First-principles data

compound & space group & case & functional & remark & result \\
\hline
Zn₂NiFe & P4/mmm & - & r2SCAN+rVV10 & - & mean density of states in a window of roughly ±0.2 eV centred on EF 0.422 states/eV per atom; Fermi-surface average of vF 4.970 10⁵ m/s; spin polarization ratio near the Fermi energy -32.75 %; largest single-site spin moment (m_max) 2.804 μ_B \\
Sc₂PO & R3̄m & - & DFT (LDA) & - & mean density of states in a window of roughly ±0.2 eV centred on EF 0.360 states/eV per atom; Fermi-surface average of vF 5.388 10⁵ m/s; free-carrier plasma energy averaged over all directions 4.825 eV; free-carrier plasma energy in the ab plane 4.575 eV; c-axis unscreened plasma energy 5.290 eV; orientation-averaged ρλ product 12.80 10⁻¹⁶ Ω m² \\
Ti6AgAl & P-6m2 & - & hybrid DFT (HSE06) & doubtful: the average over energy may be far from the value at the Fermi level itself, and can even change the other way & mean density of states in a window of roughly ±0.2 eV centred on EF 0.998 states/eV per atom \\
Ge₇C & Amm2 & +0.8% (001) biaxial strain & SOGGA & - & mean density of states in a window of roughly ±0.2 eV centred on EF 0.143 states/eV per atom; strain energy 0.925 meV per atom; mean in-plane stress σ∥ (positive = tensile) 0.979 GPa \\
NbMoY₂Si₂ & P4̄m2 & - & DFT (r2SCAN) & doubtful: two programs disagree under PBEsol & mean density of states in a window of roughly ±0.2 eV centred on EF 0.419 states/eV per atom \\
Mo₃Ti₃Ge₂Si & P6̄2m & +2% [0001] uniaxial strain & DFT (r2SCAN) & - & mean density of states in a window of roughly ±0.2 eV centred on EF 0.835 states/eV per atom; strain energy 4.092 meV per atom; uniaxial stress σ (positive in tension) 3.975 GPa \\
tricopper silicide & I4/mmm & - & DFT (r2SCAN) & - & mean density of states in a window of roughly ±0.2 eV centred on EF 0.224 states/eV per atom; Fermi-surface average of vF 9.389 10⁵ m/s; free-carrier plasma energy averaged over all directions 7.237 eV; free-carrier plasma energy in the ab plane 7.518 eV; c-axis unscreened plasma energy 6.641 eV; orientation-averaged ρλ product 9.221 10⁻¹⁶ Ω m² \\
RuNb₄ & Fmmm & - & vdW-DF2 & - & mean density of states in a window of roughly ±0.2 eV centred on EF 1.249 states/eV per atom \\
Ni₂Ta & Cmmm & - & AM05 & - & mean density of states in a window of roughly ±0.2 eV centred on EF 1.204 states/eV per atom \\
GaZr₃ & Pm3̄m & in the unit cell of Zr₃Sn & DFT (PBEsol) & - & mean density of states in a window of roughly ±0.2 eV centred on EF 0.784 states/eV per atom; Fermi-surface average of vF 3.332 10⁵ m/s; free-carrier plasma energy averaged over all directions 3.776 eV; orientation-averaged ρλ product 14.28 10⁻¹⁶ Ω m² \\
ScAuZn2 & I4/mmm & on the lattice of ScIrZn2 & optB86b-vdW & - & mean density of states in a window of roughly ±0.2 eV centred on EF 0.515 states/eV per atom; Fermi-surface average of vF 4.406 10⁵ m/s \\
Ru₂V & Immm & +1.6% biaxial (100) strain at constant perpendicular cell length & OFR2 & - & mean density of states in a window of roughly ±0.2 eV centred on EF 1.389 states/eV per atom; Fermi-surface average of vF 3.177 10⁵ m/s; strain energy 12.91 meV per atom; mean in-plane stress σ∥ (positive = tensile) 9.700 GPa \\